The (110) surface of Sr3CaS4 [P4/mmm] (14.7 Å film) was studied in AM05 (remark: doubtful: it includes the strain energy of another functional's geometry), where its specific surface energy equals 0.44 J m⁻².